Simulation summary

With RPBE, we obtain for Al$_3$AsSb$_2$ (space group Imm2) a hole effective mass (harmonic mean over directions) of 0.175 m0, a G$_{VRH}$ of 32.58 GPa and a Young's modulus (Voigt–Reuss–Hill average) of 80.70 GPa.